First-principles data

Crystal & System & Theory & Remark & Core-level Cl 2p3/2 binding energy (from the Fermi level, calibrated to one measured line) [eV] \\
\hline
clean Ru(0001) & Cl atom (in Cl3Mo; bonded to Mo, and to Ru of the surface; Cl-Mo 2.48 Å, Cl-surface Ru 2.52 Å) of the adsorbed product of the step MoCl4* → MoCl3* + Cl* (earlier: MoCl5 dissociates at its bond to Cl), θ = 0.99 nm⁻² & RPBE ΔSCF on r²SCAN+rVV10 geometries & its lab check passed, but had no case like this; the product may have lower forms & 198.43 \\
clean RuAl(110) slab & Cl atom (bonded to Al and 2 Ru of the surface) of reacted SiH3Cl (split into SiH (on Ru), 2 × H (on Ru) and Cl (on Al and Ru)), θ = 1.00 nm⁻² & r²SCAN ΔSCF on r²SCAN+rVV10 geometries & its lab check passed, but had no case like this; other products may be lower & 198.86 \\